Calculations on Cr3Au5 (space group Cmmm, orthorhombic) (pressure: 2 GPa) with HISS (remark: not the ground state) yield a DOS near EF (about ±0.2 eV) of 0.245 states/eV per atom, a spin polarization near the Fermi level of -3.90 % and a largest local magnetic moment (spin contribution) of 4.180 μ_B.

Calculations on Hf2ZrVN4 (space group Pmmm, orthorhombic) (pressure: 6 GPa) with GGA-PBEsol (remark: doubtful: the run may have ended in a false, metastable or unconverged electronic or spin state) yield a DOS near EF (about ±0.2 eV) of 0.476 states/eV per atom and a largest local magnetic moment (spin contribution) of 0.000 μ_B.

With MVS, we obtain for LaPdAuSn2 (space group P4/nmm, tetragonal) a DOS near EF (about ±0.2 eV) of 0.369 states/eV per atom.

Calculations on RuPtP (space group F-43m, cubic) (+1% biaxial strain parallel to (110)) with rev-vdW-DF2 yield a DOS near EF (about ±0.2 eV) of 0.354 states/eV per atom and an average Fermi velocity of 8.198 10⁵ m/s.

Calculations on Hf4NbC5 (space group I4/m, tetragonal) with GGA-PBEsol yield a DOS near EF (about ±0.2 eV) of 0.205 states/eV per atom.

With GGA-PBEsol, we obtain for Co4AgRu5 (space group P4/mmm) a DOS near EF (about ±0.2 eV) of 1.299 states/eV per atom, a spin polarization near the Fermi level of 1.22 %, a VRH shear modulus G of 131.1 GPa, an E_VRH of 337.7 GPa, a stiffness matrix element C11 of 458.9 GPa and a stiffness matrix element C12 of 143.2 GPa.

Calculations on TiSe2 (space group R3m, rhombohedral) with r²SCAN yield a DOS near EF (about ±0.2 eV) of 0.497 states/eV per atom and an average Fermi velocity of 1.377 10⁵ m/s.

Calculations on VRe2 (space group Fd-3m, cubic) with SCAN+rVV10 yield a DOS near EF (about ±0.2 eV) of 0.731 states/eV per atom, a spin polarization near the Fermi level of -16.30 % and a largest local magnetic moment (spin contribution) of 1.553 μ_B.

Calculations on V6SnPb (space group Pm-3) with r²SCAN (remark: doubtful: the cells may be in different spin or electronic states, so their differences needn't come from the stated change) yield a DOS near EF (about ±0.2 eV) of 1.389 states/eV per atom, a VRH shear modulus G of 22.91 GPa, an E_VRH of 65.80 GPa, a stiffness matrix element C11 of 273.9 GPa, a stiffness matrix element C12 of 119.5 GPa and a stiffness matrix element C44 of 6.87 GPa.

With WC, we obtain for InGeP (space group P63mc, hexagonal) (-4.5% biaxial strain parallel to (11-20)) a DOS near EF (about ±0.2 eV) of 0.333 states/eV per atom.

With r2SCAN-L, we obtain for Pt2Cu3Ga2 (space group R3m) a DOS near EF (about ±0.2 eV) of 0.396 states/eV per atom.

Calculations on Ta2Si (space group I4/mcm, tetragonal) (+1.6% strain applied along the [100] axis) with OFR2 yield a DOS near EF (about ±0.2 eV) of 0.542 states/eV per atom.

Calculations on Ni3AuInBi (space group P-6m2, hexagonal) (constrained to the Ni3CuInBi lattice) with r²SCAN yield a DOS near EF (about ±0.2 eV) of 0.467 states/eV per atom.

Calculations on NiAl (space group P213, cubic) with DFT-LDA yield a DOS near EF (about ±0.2 eV) of 0.351 states/eV per atom.

With LDA (VWN), we obtain for HfNb2P (space group Cmcm) (at 20 GPa) a DOS near EF (about ±0.2 eV) of 0.482 states/eV per atom.

With DFT-LDA, we obtain for CuAl2Se4 (space group R-3m, rhombohedral) (remark: doubtful) a DOS near EF (about ±0.2 eV) of 0.318 states/eV per atom.

Measurements on FePt3 (Pm-3m) find an ordered moment of 3.3 μB (Cu3Au type, for Fe, 0 K, saturation moment). With DFT-LDA, we obtain for L12 FePt3 (space group Pm-3m, cubic) (remark: not the ground state) a DOS near EF (about ±0.2 eV) of 1.349 states/eV per atom, an average Fermi velocity of 2.845 10⁵ m/s, a spin polarization near the Fermi level of -42.19 % and a largest local magnetic moment (spin contribution) of 3.105 μ_B.

Calculations on WNi (space group Pmma, orthorhombic) with r²SCAN yield a DOS near EF (about ±0.2 eV) of 0.702 states/eV per atom and an average Fermi velocity of 4.023 10⁵ m/s.

Calculations on Cu3Bi (space group P63/mmc, hexagonal) (constrained to the Cu3Sn lattice) with r²SCAN yield a DOS near EF (about ±0.2 eV) of 0.254 states/eV per atom.

Calculations on SnPt2SSe5 (space group P3m1, trigonal) (+2% biaxial strain parallel to (0001)) with DFT-LDA yield a DOS near EF (about ±0.2 eV) of 0.155 states/eV per atom.

Calculations on LaZrC2 (space group R-3m, rhombohedral) with OFR2 yield a DOS near EF (about ±0.2 eV) of 0.633 states/eV per atom and an average Fermi velocity of 4.210 10⁵ m/s.

With vdW-DF3-opt1, we obtain for Ti3NiS6 (space group R-3, rhombohedral) a DOS near EF (about ±0.2 eV) of 0.375 states/eV per atom.

With r²SCAN, we obtain for Rb2NaZnF6 (space group Fm-3m, cubic) a DOS near EF (about ±0.2 eV) of 0.857 states/eV per atom, a VRH shear modulus G of 24.11 GPa, an E_VRH of 61.89 GPa, an isotropic Poisson ratio (VRH) of 0.283, an isotropic aggregate VP of 4.377 km/s and an isotropic aggregate VS of 2.406 km/s.

Calculations on Ce2IrGe (space group P21/m, monoclinic) (constrained to the La2IrGe lattice) with GGA-PBEsol yield a DOS near EF (about ±0.2 eV) of 2.796 states/eV per atom, a spin polarization near the Fermi level of 46.84 % and a largest local magnetic moment (spin contribution) of 0.353 μ_B.

Calculations on Zr4C2AsO (space group R-3m, rhombohedral) with WC yield a DOS near EF (about ±0.2 eV) of 0.384 states/eV per atom.

With HSE12, we obtain for Fe6InSb (space group P4/mmm, tetragonal) (+3.6% biaxial strain parallel to (001)) a DOS near EF (about ±0.2 eV) of 0.400 states/eV per atom, a spin polarization near the Fermi level of -54.34 % and a largest local magnetic moment (spin contribution) of 3.300 μ_B.

Calculations on AlB2-type PuB2 (+3% strain applied along the [0001] axis) with PBEsol+SOC (remark: not the ground state) yield a DOS near EF (about ±0.2 eV) of 1.368 states/eV per atom, a largest local magnetic moment (spin contribution) of 3.186 μ_B and a maximum absolute site-resolved orbital moment m_orb of 1.702 μ_B.

Calculations on MgSc4Ag2Zn (space group R-3m, rhombohedral) with vdW-DF2 yield a DOS near EF (about ±0.2 eV) of 1.344 states/eV per atom.

Calculations on RhCu4Al5 (space group C2/m, monoclinic) (+3% biaxial strain parallel to (010)) with MS0 yield a DOS near EF (about ±0.2 eV) of 0.285 states/eV per atom.

Calculations on NiRhPdGa (space group F-43m, cubic) (under biaxial strain of +2% in the (001) plane, other dimensions fixed) with DFT-LDA yield a DOS near EF (about ±0.2 eV) of 1.219 states/eV per atom, an average Fermi velocity of 1.610 10⁵ m/s, a spin polarization near the Fermi level of -54.90 %, a largest local magnetic moment (spin contribution) of 0.501 μ_B, an elastic strain energy of 13.39 meV atom⁻¹ and a mean in-plane normal stress in the tension-positive convention of 8.522 GPa.

With GGA-PBEsol, we obtain for bcc Ag a DOS near EF (about ±0.2 eV) of 0.280 states/eV per atom and an average Fermi velocity of 13.75 10⁵ m/s.

With MS-B86bl, we obtain for Lu4ScTl5 (space group P4/mmm) a DOS near EF (about ±0.2 eV) of 0.793 states/eV per atom.